Calculated properties

With r²SCAN+rVV10, we obtain for one Ar atom in a-SiO₂ (normal density, bond-switching model) (passing through a ring of 12 Si and 12 O at one periodic cell's bottleneck, centred 2.53 Å from the nearest atom of the undisturbed structure, closest contact 2.74 Å between Ar of the gas and O of the glass) (remark: this method missed its lab check on average over such films; the glass is a bond-switching model) a barrier to permeation (highest point of the easiest path through the glass, relative to the free gas) of 0.36 eV, a barrier to diffusion (highest point of the easiest path through the glass, relative to the lowest site) of 0.62 eV and a zero-point correction to the barrier to permeation of 0.02 eV.
Calculations on one CO2 molecule in amorphous silicon oxycarbide with 9% C and no H (modelled as Si42C10O64) (at one cell's bottleneck, in a ring of 7 Si and 7 O atoms, centred 2.27 Å from the nearest atom of the undisturbed glass, closest contact C to O 2.43 Å) with r²SCAN+rVV10 (remark: not checked against measurements; the glass is a bond-switching model; for the intact gas, which may also react with the glass) yield a barrier to permeation (highest point of the easiest path through the glass, relative to the free gas) of 0.64 eV, a barrier to diffusion (highest point of the easiest path through the glass, relative to the lowest site) of 1.17 eV and a zero-point correction to the barrier to permeation of 0.05 eV.
Calculations on one N2 molecule in a-C:H with a hydrogen content of 36 at.% (simulation cell C₉₆H₅₄) (bottleneck of one supercell, 21-atom C ring, centered 1.34 Å from the nearest atom of the pristine host, shortest guest–host distance 2.03 Å for N···H) with rev-vdW-DF2 on r²SCAN+rVV10 geometries (remark: not checked against measurements; the glass is a bond-switching model; for the intact gas, which may also react with the glass) yield a barrier to permeation (highest point of the easiest path through the glass, relative to the free gas) of 1.45 eV and a barrier to diffusion (highest point of the easiest path through the glass, relative to the lowest site) of 1.80 eV.
Calculations on one Ne atom in amorphous ZrO2 (at one cell's bottleneck, in a ring of 4 Zr and 4 O atoms, centred 0.75 Å from the nearest atom of the undisturbed glass, closest contact Ne to O 2.28 Å) with r²SCAN+rVV10 (remark: not checked against measurements; a learned potential made the glass; bonds of the glass change) yield a barrier to permeation (highest point of the easiest path through the glass, relative to the free gas) of 2.79 eV, a barrier to diffusion (highest point of the easiest path through the glass, relative to the lowest site) of 2.48 eV and a zero-point correction to the barrier to permeation of 0.04 eV.
Calculations on one CH4 molecule in amorphous SiC:H dielectric whose H atomic fraction is 42% (represented by Si₄₀C₄₄H₆₀) (bottleneck geometry for a single cell: centre to nearest atom of the empty glass 1.55 Å, shortest guest–glass separation H···H 1.59 Å) with r²SCAN+rVV10 (remark: not checked against measurements; the glass is a bond-switching model) yield a barrier to permeation (highest point of the easiest path through the glass, relative to the free gas) of 1.62 eV, a barrier to diffusion (highest point of the easiest path through the glass, relative to the lowest site) of 1.54 eV and a zero-point correction to the barrier to permeation of 0.13 eV.
Calculations on one He atom in Si₂₈B₆P₄O₇₅ model of BPSG with three B and two P for every 14 Si with r²SCAN+rVV10 (remark: not checked against measurements; the glass is a bond-switching model) yield a barrier to permeation (highest point of the easiest path through the glass, relative to the free gas, median over 5 cells) of 0.17 eV, a barrier to permeation with zero-point energy (highest point of the easiest path through the glass, relative to the free gas, median over 5 cells) of 0.21 eV, a barrier to diffusion (highest point of the easiest path through the glass, relative to the lowest site, median over 5 cells) of 0.21 eV and a barrier to diffusion with zero-point energy (highest point of the easiest path through the glass, relative to the lowest site, median over 5 cells) of 0.23 eV.
Calculations on one CH4 molecule in SiO₂ glass with six Si atoms per OH group (represented by Si₃₆O₇₅H₆) (at the limiting constriction of one model cell, a ring with 10 Si and 10 O, centered 0.72 Å from the closest atom of the gas-free glass, tightest contact H–H at 1.77 Å) with r²SCAN+rVV10 (remark: not checked against measurements; the glass is a bond-switching model) yield a barrier to permeation (highest point of the easiest path through the glass, relative to the free gas) of 2.10 eV, a barrier to diffusion (highest point of the easiest path through the glass, relative to the lowest site) of 2.41 eV and a zero-point correction to the barrier to permeation of 0.14 eV.
With rev-vdW-DF2 on r²SCAN+rVV10 geometries, we obtain for one N2 molecule in organosilica glass (SiCOH) with Si:CH3 = 3:2 (model composition Si₂₇C₁₈O₄₅H₅₄) (at the bottleneck of one simulation cell, centered 1.8 Å from the nearest atom of the unperturbed glass, shortest guest–host contact N···H 2.45 Å) (remark: not checked against measurements; the glass is a bond-switching model; the gas only turns or shifts at the saddle; the top is approximate, as no saddle converged) a barrier to permeation (highest point of the easiest path through the glass, relative to the free gas) of 0.25 eV and a barrier to diffusion (highest point of the easiest path through the glass, relative to the lowest site) of 0.46 eV.
Calculations on one H2 molecule in TiO₂ (amorphous) (passing through a ring of 5 Ti and 5 O at one periodic cell's bottleneck, centred 1.11 Å from the nearest atom of the undisturbed structure, closest contact 1.98 Å between H of the gas and O of the glass) with rev-vdW-DF2 on r²SCAN+rVV10 geometries (remark: not checked against measurements; a learned potential made the glass; for the intact gas, which may also react with the glass) yield a barrier to permeation (highest point of the easiest path through the glass, relative to the free gas) of 1.49 eV and a barrier to diffusion (highest point of the easiest path through the glass, relative to the lowest site) of 1.25 eV.
With r²SCAN+rVV10, we obtain for one Kr atom in amorphous Si₄₄N₆₂H₂₆ (a model of SiN:H at 20 at.% H concentration) (remark: not checked against measurements; the glass is a bond-switching model) a barrier to permeation (highest point of the easiest path through the glass, relative to the free gas, median over 5 cells) of 4.23 eV, a barrier to permeation with zero-point energy (highest point of the easiest path through the glass, relative to the free gas, median over 5 cells) of 4.25 eV, a barrier to diffusion (highest point of the easiest path through the glass, relative to the lowest site, median over 5 cells) of 3.50 eV and a barrier to diffusion with zero-point energy (highest point of the easiest path through the glass, relative to the lowest site, median over 5 cells) of 3.50 eV.
With PBE0-D3(BJ) on r²SCAN+rVV10 geometries, we obtain for one Ar atom in Nb₂O₅ (amorphous) (passing through a ring of 7 Nb and 7 O at one periodic cell's bottleneck, centred 1.86 Å from the nearest atom of the undisturbed structure, closest contact 2.46 Å between Ar of the gas and O of the glass) (remark: not checked against measurements; a learned potential made the glass; bonds of the glass change) a barrier to permeation (highest point of the easiest path through the glass, relative to the free gas) of 2.45 eV and a barrier to diffusion (highest point of the easiest path through the glass, relative to the lowest site) of 2.56 eV.
Calculations on one H2 molecule in Si₄₀O₄₀N₁₈C₁₀H₁₄ model of amorphous SiOCN with 11 at.% hydrogen with r²SCAN on r²SCAN+rVV10 geometries (remark: not checked against measurements; the glass is a bond-switching model; in some cells the top is approximate, as no saddle converged, or one of the path's saddles is unconfirmed, so the barrier may be too low) yield a barrier to permeation (highest point of the easiest path through the glass, relative to the free gas, median over 5 cells) of 0.31 eV and a barrier to diffusion (highest point of the easiest path through the glass, relative to the lowest site, median over 5 cells) of 0.36 eV.
Calculations on one H2 molecule in amorphous HfO2 (at one cell's bottleneck, centred 1.46 Å from the nearest atom of the undisturbed glass, closest contact H to O 1.70 Å) with rev-vdW-DF2 on r²SCAN+rVV10 geometries (remark: not checked against measurements; a learned potential made the glass; bonds of the glass change; for the intact gas, which may also react with the glass; the gas reacts beyond the saddle; a lower path may be missing) yield a barrier to permeation (highest point of the easiest path through the glass, relative to the free gas) of 2.61 eV and a barrier to diffusion (highest point of the easiest path through the glass, relative to the lowest site) of 1.78 eV.
Calculations on one Ne atom in hydrogenated amorphous silicon carbonitride (a-SiCN:H, 39 at.% H, Si₃₆N₂₂C₂₈H₅₄ cell) (at the bottleneck of one simulation cell, centered 1.96 Å from the nearest atom of the unperturbed glass, shortest guest–host contact Ne···H 2.19 Å) with rev-vdW-DF2 on r²SCAN+rVV10 geometries (remark: not checked against measurements; the glass is a bond-switching model) yield a barrier to permeation (highest point of the easiest path through the glass, relative to the free gas) of 0.21 eV and a barrier to diffusion (highest point of the easiest path through the glass, relative to the lowest site) of 0.28 eV.
Calculations on one NH3 molecule in organosilicate glass (SiCOH) with one methyl group to three Si (modelled as Si30C10O55H30) (at one cell's bottleneck, in a ring of 13 Si and 13 O atoms, centred 1.11 Å from the nearest atom of the undisturbed glass, closest contact H to H 2.08 Å) with rev-vdW-DF2 on r²SCAN+rVV10 geometries (remark: not checked against measurements; the glass is a bond-switching model; a lower path may be missing; the top is approximate, as no saddle converged) yield a barrier to permeation (highest point of the easiest path through the glass, relative to the free gas) of 0.36 eV and a barrier to diffusion (highest point of the easiest path through the glass, relative to the lowest site) of 0.87 eV.
Calculations on one Cl2 molecule in Si₄O₅N₂ (amorphous) with r²SCAN on r²SCAN+rVV10 geometries (remark: not checked against measurements; a learned potential made the glass; for the intact gas, which may also react with the glass) yield a barrier to permeation (highest point of the easiest path through the glass, relative to the free gas, median over 5 cells) of 3.20 eV and a barrier to diffusion (highest point of the easiest path through the glass, relative to the lowest site, median over 5 cells) of 3.21 eV.
With r²SCAN on r²SCAN+rVV10 geometries, we obtain for one H2O molecule in Al₂O₃ (amorphous) (remark: not checked against measurements; a learned potential made the glass; for the intact gas, which may also react with the glass; may be too low, as a cell with no path isn't counted; in some cells the gas reacts beyond the saddle, or a lower path may be missing) a barrier to permeation (highest point of the easiest path through the glass, relative to the free gas, median from one cell) of 2.24 eV and a barrier to diffusion (highest point of the easiest path through the glass, relative to the lowest site, median from one cell) of 3.21 eV.
Calculations on one CO2 molecule in organosilicate glass (SiCOH) with one methyl group to each Si (modelled as Si22C22O33H66) (at one cell's bottleneck, centred 1.25 Å from the nearest atom of the undisturbed glass, closest contact O to H 2.51 Å) with r²SCAN+rVV10 (remark: not checked against measurements; the glass is a bond-switching model; the gas only turns or shifts at the saddle; one of the path's saddles is unconfirmed, so the barrier may be too low) yield a barrier to permeation (highest point of the easiest path through the glass, relative to the free gas) of 0.01 eV, a barrier to diffusion (highest point of the easiest path through the glass, relative to the lowest site) of 0.41 eV and a zero-point correction to the barrier to permeation of 0.02 eV.
Calculations on one Ar atom in Al₂SiO₅ (amorphous) (single-cell bottleneck in a ring containing 5 aluminum, 2 silicon and 7 oxygen atoms, center-to-nearest-atom distance 1.48 Å in the pristine glass, closest approach 2.46 Å between Ar and O) with rev-vdW-DF2 on r²SCAN+rVV10 geometries (remark: not checked against measurements; a learned potential made the glass; bonds of the glass change) yield a barrier to permeation (highest point of the easiest path through the glass, relative to the free gas) of 2.68 eV.
Calculations on one Xe atom in OSG (SiCOH) with a Si-CH₂-Si to Si-O-Si ratio of 1:3 (Si₃₂C₁₆O₄₈H₃₂ cell) (at the limiting constriction of one cell, ringed by 11 Si, 3 C and 8 O atoms, centre 1.23 Å from the nearest atom of the unperturbed matrix, nearest contact Xe–H at 2.44 Å) with r²SCAN+rVV10 (remark: not checked against measurements; the glass is a bond-switching model) yield a barrier to permeation (highest point of the easiest path through the glass, relative to the free gas) of 2.38 eV, a barrier to diffusion (highest point of the easiest path through the glass, relative to the lowest site) of 2.78 eV and a zero-point correction to the barrier to permeation of 0.01 eV.
With PBE0-D3(BJ) on r²SCAN+rVV10 geometries, we obtain for one Ar atom in amorphous sp²-BN (passing through the bottleneck of one cell (ring of 6 B and 6 N), centred 1.79 Å from the nearest atom of the undeformed glass, tightest contact Ar to B at 2.42 Å) (remark: not checked against measurements; the glass is a bond-switching model) a barrier to permeation (highest point of the easiest path through the glass, relative to the free gas) of 4.40 eV and a barrier to diffusion (highest point of the easiest path through the glass, relative to the lowest site) of 4.68 eV.
Calculations on one H2O molecule in P2O5-SiO2 glass with an atomic ratio Si:P of 8:1 (model composition Si₃₂P₄O₇₄) (passing through a ring of 8 Si and 8 O at one periodic cell's bottleneck, centred 1.46 Å from the nearest atom of the undisturbed structure, closest contact 1.56 Å between H of the gas and O of the glass) with r²SCAN on r²SCAN+rVV10 geometries (remark: not checked against measurements; the glass is a bond-switching model; a lower path may be missing) yield a barrier to permeation (highest point of the easiest path through the glass, relative to the free gas) of 0.36 eV and a barrier to diffusion (highest point of the easiest path through the glass, relative to the lowest site) of 0.79 eV.
With PBE0-D3(BJ) on r²SCAN+rVV10 geometries, we obtain for one H2 molecule in amorphous Ta2O5 (at one cell's bottleneck, in a ring of 5 Ta and 5 O atoms, centred 1.69 Å from the nearest atom of the undisturbed glass, closest contact H to O 1.92 Å) (remark: not checked against measurements; a learned potential made the glass) a barrier to permeation (highest point of the easiest path through the glass, relative to the free gas) of 1.48 eV and a barrier to diffusion (highest point of the easiest path through the glass, relative to the lowest site) of 1.47 eV.